Calculated properties

We ran r2SCAN+rVV10 on BH3 adsorbate on Si(111) with a complete Si–H termination layer (coverage 0.87 × 10¹⁴ cm⁻², molecular state) and found that its surface deformation energy is 0.45 eV, its molecular deformation energy on adsorption is 0.56 eV, its interaction energy of the strained adsorbate and surface in the distortion/interaction analysis is -1.84 eV, its nonlocal dispersion component of E_ads is -0.12 eV, its ΔZPE_ads is 0.12 eV and its highest normal-mode wavenumber of the adsorbate in the harmonic approximation is 2617 cm^-1.
We ran PBE0-D3(BJ)//ωB97X-D3(BJ) on gaseous AuH (name: gold monohydride) (remark: not checked against measurements) and found that its vertical ionization energy is 10.07 eV, its IE_ad is 10.07 eV, its vertical electron affinity is 0.70 eV, its adiabatic EA is 0.76 eV and its anion vertical electron detachment energy (VEDE) is 0.83 eV.
We ran transition-state theory on r2SCAN+rVV10 on trichloro(cyclopentadienyl)hafnium adsorbed on a full inhibitor layer of acetic acid (bound by AcOH → C2H3O2* + ½ H2; 7.4 per nm²), less one molecule per cell, on clean W(110) surface (1.48 nm² surface unit cell, gas-phase pressure of 10 Pa) (remark: not checked against measurements; a better pose may have been missed; with estimated vibrations) and found that its log10 of the equilibrium site occupancy (fraction of sites) by the intact molecule at 250 °C, neglecting reactions is -10.7.
When the complex formed by H at an interstitial site and an O self-interstitial in monoclinic indium gallium zinc oxide (InGaZnO4) in P2/m, monoclinic (Ga and Zn ordered in rows, charge +1, on the O site with 1 Ga at 1.94 Å and 3 In at 2.21 to 2.23 Å, atom: O with 1 H at 0.99 Å, 2 Ga at 2.00 to 2.02 Å, 1 Zn at 2.16 Å and 1 O at 2.57 Å, 1.0 Å from the defect) is calculated with HSE06 ΔSCF on r2SCAN geometries (remark: such values missed their lab check), the ΔEB(O 1s) relative to the same site in the perfect lattice is 2.31 eV and the ΔEB(O 1s) relative to the perfect-crystal O site average is 2.58 eV.
When InP (F-43m) at 6.25% S occupancy of the P site (1.2×10²¹ S atoms per cm³) (without spin-orbit coupling, r2SCAN+rVV10 cell size and shape kept as before doping, periodically spaced neutral dopants) is calculated with HSE06 on r2SCAN geometries (remark: this method missed its lab check), the Burstein–Moss shift of the undoped host at the same electron concentration in the rigid-band approximation is 1.220 eV, the optical effective mass for the same electron doping modeled by a rigid Fermi-level shift in the undoped host is 0.293 m₀ and the unscreened ħω_p (undoped host, rigid bands, same electron concentration) is 2.40 eV.
We ran HSE06 on Cr at the Si position in alpha-quartz silicon dioxide (μ_tot(q = 0) = 2 μB, μ_tot(q = -1) = 3 μB) and found that its (0/1-) defect level above the top of the valence band is 4.70 eV and its (0/1-) defect level below the bottom of the conduction band is 3.12 eV.
We ran CCSD(T)//ωB97X-D3(BJ) on the gas-phase ion-pair formation e⁻ + SeMe(vinyl) → SeMe⁻ + C2H3⁺ + e⁻ (remark: not checked against measurements) and found that its thermodynamic threshold energy at 0 K is 10.01 eV.
When the O3≡Si• center with its central Si replaced by B near the polar-face 4H-SiC/SiO2 interface (a-SiO2, 4.6 Å from interface 1 with the Si-terminated (0001) face of 4H-SiC) is calculated with HISS (remark: one site in one model; shallow levels aren't counted), the thermodynamically stable charge state over the entire 4H-SiC band gap is 0.00 e.
We ran scalar-relativistic r2SCAN on an isolated pair of neutral He and As atoms (lowest electronic state found) and found that its HOMO energy at 0.3 Å is -6.93 eV, its HOMO energy at 0.35 Å is -6.88 eV, its HOMO energy at 0.4 Å is -6.76 eV, its HOMO energy at 0.45 Å is -6.58 eV, its HOMO energy at 0.5 Å is -6.37 eV and its HOMO energy at 0.6 Å is -5.97 eV.
When the aqueous cleavage of the Ge-H bond of GeH(SiH3)(OH)-H (a cluster model of SiGe) by HF (3 further explicit waters, etchant at 1 mol/L, associative path) is calculated with ωB97M-V/C-PCM//B3LYP-D4 (remark: this method missed its lab check), the G(reactant complex) − G(separated reactants) at 25 °C is 19.9 kJ mol⁻¹, the free energy of TS1 with respect to the isolated reactants at 25 °C (Ge–F formation with 4 H transfers) is 68.7 kJ mol⁻¹, the Gibbs free energy of the intermediate (adduct) relative to the separated reactants at 25 °C is 4.6 kJ mol⁻¹, the ΔG‡ of TS2 measured from the separated reactants at 25 °C (Ge–H scission and 4 H transfers) is 132.2 kJ mol⁻¹ and the relative free energy of the product complex (PC) at 25 °C, with the sum of the isolated reactants set to zero is -10.8 kJ mol⁻¹.
When *(CH3)3CN → *CH3C(CH2)(CH3)N + *H on TaSi2(10-12) (Si-terminated) is calculated with rev-vdW-DF2 (remark: this method missed its lab check; the surface itself rearranges), the activation energy (Ea) relative to the adsorbed reactant state is 1.60 eV.
When an O atom (bonded to 2 Ga and 1 Zn; 3.67 Å from the defect) at an O vacancy (charge +2; the missing O was bonded to 4 Ga; nearest metals Ga at 1.9 Å, Ga at 2.1 Å, Ga at 2.2 Å, Ga at 2.4 Å and Ga at 3.6 Å) in Ga-Zn-O in the amorphous phase (Ga:Zn at. ratio 5:1) is calculated with r²SCAN (remark: not checked against measurements; a learned potential made the glass; without the cell's charged background, about 0.2 eV higher per unit of positive charge; with the core hole its sign may differ), the initial-state O 1s core-level binding energy shift relative to the O average in the defect-free film is 0.49 eV and the defect-induced initial-state shift in the O 1s binding energy of the same atom is 0.10 eV.
We ran ωB97M-V/SMD//B3LYP-D4 with 12 explicit outer waters on the loss of H⁺ from the neutral complex [Si(OH)4] to give [SiO(OH)3]⁻ in water (remark: this method missed its lab check; the method's mean absolute error on like measurements is 1.6 log units) and found that its ionisation constant pKa at 25 °C is 8.6 and its standard reaction free energy ΔG° at 25 °C is 49.3 kJ mol⁻¹.
We ran HSE06-D3(BJ)//r2SCAN+rVV10 on the reaction [C6H6N]* + WF6 → F* + [C6H6N]WF5 at a full inhibitor layer of aniline (bound by aniline + OH* → C6H6N* + H2O; 4.5 per nm²) on a-Al2O3 with a surface OH coverage of 7.2 per nm² (1.11 nm² supercell) (remark: not checked against measurements; from a constrained structure, not a true saddle; one patch of a glass that a learned potential made; the slab has a lower form; the top may be a constrained point on the way into the layer) and found that its apparent barrier (transition state vs. separated reactants) is 1.42 eV and its activation energy Ea referenced to the adsorbed state is 1.71 eV.
We ran HISS on a regular Si-Si bond with added 2 H near the interface of SiO2 on Si(001) (model 2) (1.9 Å into the Si from interface 1) (remark: one site in one model; a metastable level in HSE06; the same calculation in HSE06 missed its lab check) and found that its (+2/+1) charge transition level above the Si VBM is 0.38 eV.
We ran harmonic transition-state theory on optB88-vdW//rev-vdW-DF2 on the reaction CNC(CH3)NCO* → CH3C(N)NC* + CO* on Ir(111) (remark: the same calculation in rev-vdW-DF2 missed its lab check on barriers) and found that its base-10 logarithm of the forward reaction rate constant in s⁻¹ at 200 °C is 7.6, its base-10 logarithm of the forward reaction rate constant in s⁻¹ at 300 °C is 8.8, its base-10 logarithm of the forward reaction rate constant in s⁻¹ at 400 °C is 9.6 and its log10 kb (s⁻¹ per site, unit coverages) at 300 °C is 4.5.
We ran scalar-relativistic MP2 on an isolated pair of neutral Si and Sb atoms (lowest electronic state found, relative to the separate atoms) (remark: not checked against measurements; the basis may hold a barely bound electron too tightly) and found that its interaction energy ΔE_int at 0.4 Å is 2496.9 eV.
When the N recoil in hexagonal aluminium nitride (AlN) in P63mc, hexagonal (wurtzite, PKA bonded to 4 Al, 192-atom supercell at 0 K, recoil direction [-0.79 -0.21 1 -0.34], 40° from the direction to a bonded neighbor, impact parameter 1.2 Å with the Al atom 1.5 Å ahead, single trajectory at a PKA energy of 29.7 eV) is calculated with HSE06 on r2SCAN geometries (remark: not checked against measurements), the trajectory's peak potential energy above that of the defect-free crystal is 23.49 eV.
We ran HSE06 on r2SCAN+rVV10 geometries on h-BN-like Al0.83Sc0.17N with 12.5% Gd substitution on the cation sublattice, layers constrained to be planar (cell and ions relaxed to zero stress, single Al34Sc8Gd6N48 SQS cell) (remark: not checked against measurements) and found that its ΔE vs. wurtzite (B4) is 160.5 meV per formula unit.
When the reaction Mo(CO)2* → Mo(CO)* + CO* on Mo(321) precovered with 10.8 N per nm² (1.11 nm² cell) is calculated with rev-vdW-DF2 (remark: this method missed its lab check on clean surfaces' barriers; the surface itself rearranges; the layer rearranges into a lower form than its reference; the layer has a lower arrangement that the search missed; the layer rearranges into a higher form than its reference, and a lower one may exist; the search may have missed a lower arrangement of the layer; only an estimate, as no saddle converged), the transition-state energy relative to the separately adsorbed products is 1.26 eV.
We ran HSE06 on F on O's site in amorphous In-Ga-Zn oxide (In:Ga:Zn = 5:1:3) (at an O site originally bonded to Zn at 2.10 Å, In at 2.10 Å, In at 2.12 Å, In at 2.33 Å) (remark: a learned potential made the glass; not checked against measurements; one site in one model) and found that its O-vacancy filling reaction energy vs. ½F2 (q_empty = 0, q_filled = +1, EF at CBM, favorable below zero) is -4.33 eV and its O-vacancy filling reaction energy vs. ½F2 (q_empty = +2, q_filled = +1, EF at CBM, favorable below zero) is -3.89 eV.
We ran ωB97M-V without VV10//ωB97X-D3(BJ) on gaseous SiH2ClI (name: chloroiodosilane) (remark: not checked against measurements) and found that its isotropic static electronic polarizability is 11.1 Å³.
We ran ωB97M-V//r2SCAN+rVV10 on the reaction GaCl3(g) + NH2* → NH(GaCl2)* + HCl(g) (exchange with a surface group; the two bonds swap partners) at a surface Ga atom on otherwise H-covered GaN(0001) (H on three top atoms in four, a neighbouring Ga bears H, 1.05 nm² cell) (remark: not checked against measurements; the surface rearranged as it relaxed) and found that its Ea (relative to the adsorbed state) is 1.98 eV, its apparent activation energy (TS relative to the separated reactants) is -0.56 eV, its reverse barrier from the adsorbed products is 0.11 eV and its max(Ej − Ei) over all states i and later states j of the reaction path, including the desorbed state is 2.13 eV.
When *AlH3F → *AlH3 + *F on the Al/Ir-terminated IrAl(110) facet is calculated with harmonic transition-state theory on optB88-vdW//rev-vdW-DF2 (remark: the same calculation in rev-vdW-DF2 missed its lab check on barriers), the base-10 logarithm of the forward reaction rate constant in s⁻¹ at 200 °C is -0.8, the base-10 logarithm of the forward reaction rate constant in s⁻¹ at 300 °C is 1.7 and the base-10 logarithm of the forward reaction rate constant in s⁻¹ at 400 °C is 3.4.